Q: What does band alignment (HSE06, as a correction to r²SCAN+rVV10) give for F6InY(111) surface (Amm2) (against: GaAs)?
A: The conduction-band discontinuity with respect to GaAs (HSE06 hybrid functional, lowest-energy surface) is -0.86 eV, the HSE06 valence band offset (hole barrier) from GaAs at the most stable surface is 5.85 eV and the lower of the HSE06 electron and hole injection barriers from GaAs is -0.86 eV.